1. Ti2Pt2NiCuAl2 (P-4m2), -1% uniaxial strain along [001]: r2SCAN density of states within about 0.2 eV of the Fermi level 0.596 states/eV per atom, energy relative to the unstrained cell 0.173 meV/atom, uniaxial stress, positive in tension -0.418 GPa
2. Co₄PtAl₅ (P4/mmm, No. 123), +2.25% shear strain between [110] and [001]: MS2 density of states within about 0.2 eV of the Fermi level 0.252 states/eV per atom